crystal & symmetry & theory & result \\
\hline
Bi2Se3 & C2/m & derived from perturbation theory for the dielectric response (r2SCAN) & largest principal refractive index 4.13; ⟨Z*⟩(Bi) 4.39 e \\
WOI3 & Immm & derived from perturbation theory for the dielectric response (r2SCAN) & largest principal refractive index 3.77; largest principal value of Z*(W) 11.36 e \\
Zr(OH)2F2·5H2O & P-1 & derived from perturbation theory for the dielectric response (r2SCAN) & largest principal refractive index 1.57; largest principal value of Z*(Zr) 5.41 e \\
Ba2HfSe4 & I4/mmm & derived from perturbation theory for the dielectric response (r2SCAN) & largest principal refractive index 2.74; largest principal value of Z*(Hf) 7.97 e \\
TlPbPS4 & Pnma & derived from perturbation theory for the dielectric response (r2SCAN) & largest principal refractive index 2.61; ⟨Z*⟩(Pb) 3.68 e \\
Ra2ZrSe4 & Pbam & derived from perturbation theory for the dielectric response (r2SCAN) & largest principal refractive index 2.67; largest principal value of Z*(Zr) 7.62 e \\
ScTeCl & C2/m & derived from perturbation theory for the dielectric response (r2SCAN) & largest principal refractive index 2.79; largest principal value of Z*(Sc) 4.27 e \\
K2NiP2 & Cmcm & derived from perturbation theory for the dielectric response (r2SCAN) & largest principal refractive index 3.29; ⟨Z*⟩(Ni) -0.43 e \\
RbPdPS4 & I4/mcm & derived from perturbation theory for the dielectric response (r2SCAN) & largest principal refractive index 2.50; ⟨Z*⟩(Pd) 0.32 e \\
In2S3 & Pbcn & derived from perturbation theory for the dielectric response (r2SCAN) & largest principal refractive index 2.91; ⟨Z*⟩(In) 3.88 e \\
rock-salt PbSe & Fm-3m & derived from perturbation theory for the dielectric response (r2SCAN) & largest principal refractive index 4.19; ⟨Z*⟩(Pb) 4.85 e \\
cubic CsPbBr3 & Pm-3m & derived from perturbation theory for the dielectric response (r2SCAN) & largest principal refractive index 2.07; ⟨Z*⟩(Pb) 4.25 e \\